Simulation summary

With r2SCAN ΔSCF on r2SCAN+rVV10 geometries, we obtain for a C atom (in C5H5Ru; bonded to H, 2 C and Ru; one of 5 alike) of the adsorbed product of the step RuCp2 → Ru(C5H5)* + C5H5* on bare Rh(111) (coverage 1.01 per nm²) (remark: not checked against measurements; the product may have lower forms) a C 1s XPS chemical shift vs. C bonded to H, 2 C and Ru in RuCp2 vapor with the work function of the adsorbate-free surface added of -0.43 eV, an initial-state part of the C 1s shift (relative to C bonded to H, 2 C and Ru in gaseous RuCp2, after adding the adsorbate-free surface's work function) of 1.77 eV and a final-state (screening) part of the C 1s shift (relative to C bonded to H, 2 C and Ru in gaseous RuCp2, after adding the adsorbate-free surface's work function) of -2.20 eV.
With r2SCAN ΔSCF on r2SCAN+rVV10 geometries, we obtain for a C atom (in C5H13O2Si; bonded to 2 H and 2 C) of the adsorbed product of the step O-H* + Si(nPr)(OMe)3 → O-Si(nPr)(OMe)2* + MeOH on α-cristobalite SiO2(101) with 4.9 single silanols per nm² (coverage 0.61 per nm²) (remark: not checked against measurements; the product may have lower forms) a core-level C 1s binding-energy shift (relative to C bonded to 2 H and 2 C in gaseous Si(nPr)(OMe)3) of -0.02 eV, an initial-state part of the C 1s shift (relative to C bonded to 2 H and 2 C in gaseous Si(nPr)(OMe)3) of 0.59 eV and a final-state (screening) part of the C 1s shift (relative to C bonded to 2 H and 2 C in gaseous Si(nPr)(OMe)3) of -0.61 eV.
With RPBE ΔSCF on r2SCAN+rVV10 geometries, we obtain for a C atom (bonded to 3 H and N; one of 8 alike) of intact adsorbed Ti(NMe2)4 on Ru(0001), with a quarter layer of O in hcp hollows (2×2) (coverage 0.99 per nm²) (remark: not checked against measurements) a C 1s BE shift vs. C bonded to 3 H and N in Ti(NMe2)4(g) (adsorbate-free surface WF added) of -0.59 eV.
With r2SCAN ΔSCF on r2SCAN+rVV10 geometries, we obtain for a C atom (bonded to H and 2 C; one of 5 alike) of intact adsorbed MgCp2 on clean AlN(10-10) (adsorbate coverage of 1.08 per nm²) (remark: not checked against measurements; partly dissociated, with a bond stretched by over 18%) a C 1s binding energy shift relative to C bonded to H, 2 C and Mg in gas-phase MgCp2 of -0.47 eV, an initial-state part of the C 1s shift (relative to C bonded to H, 2 C and Mg in gaseous MgCp2) of 1.04 eV and a final-state (screening) part of the C 1s shift (relative to C bonded to H, 2 C and Mg in gaseous MgCp2) of -1.51 eV.
Calculations on an Al_{Si}-C_{Si} pair in beta-N₄Si₃ (charge -1, atom: C with 4 N at 1.45 to 1.58 Å, part of the defect) with PBEsol ΔSCF on r2SCAN geometries (remark: such values missed their lab check) yield a C 1s core-level shift with respect to C_Si in the 0 charge state of -0.66 eV.
With PBEsol ΔSCF on r2SCAN+rVV10 geometries, we obtain for a C atom (in C9H24HfN3; bonded to 3 H and C; one of 3 alike) of the adsorbed product of the step Si-H* + Hf(NEtMe)4 → Si-Hf(NEtMe)3* + HNEtMe on Si0.5Ge0.5(100)-(2×1), with one H on each dimer atom (coverage 0.82 per nm²) (remark: not checked against measurements; one random arrangement of the alloy; the product may have lower forms) a C 1s CLS (ref.: C bonded to 3 H and 1 C in gaseous Hf(NMeEt)4) of -0.26 eV.
Calculations on a C atom (in C3H5O2; bonded to 3 H and C) of reacted EtCOOH (split into C3H5O2 (on Hf) and H (on O)) on hydroxylated monoclinic HfO₂(-111) surface (2.3 terminal OH/nm², 2.3 bridging OH/nm²) (adsorbate coverage of 0.76 per nm²) with r2SCAN ΔSCF on r2SCAN+rVV10 geometries (remark: not checked against measurements; other products may be lower) yield a core-level C 1s binding-energy shift (relative to C bonded to 3 H and C in gaseous EtCOOH) of -0.62 eV, an initial-state part of the C 1s shift (relative to C bonded to 3 H and C in gaseous EtCOOH) of 0.44 eV and a final-state (screening) part of the C 1s shift (relative to C bonded to 3 H and C in gaseous EtCOOH) of -1.06 eV.
Calculations on a C atom (in C4H10AlO; bonded to H, O and 2 C) of reacted AlMe2(OiPr) (split into C4H10AlO (on Ni and Si) and CH3 (on Si)) on clean NiSi(010) surface (indexed in Pnma with b as the shortest axis) (adsorbate coverage of 0.44 per nm²) with r2SCAN ΔSCF on r2SCAN+rVV10 geometries (remark: not checked against measurements; the thin slab distorts; the surface is metastable, as it has a lower form; other products may be lower) yield a core-level C 1s binding-energy shift (relative to C bonded to H, O and 2 C in gaseous AlMe2(OiPr), after adding the adsorbate-free surface's work function) of -0.34 eV, an initial-state part of the C 1s shift (relative to C bonded to H, O and 2 C in gaseous AlMe2(OiPr), after adding the adsorbate-free surface's work function) of 1.70 eV and a final-state (screening) part of the C 1s shift (relative to C bonded to H, O and 2 C in gaseous AlMe2(OiPr), after adding the adsorbate-free surface's work function) of -2.04 eV.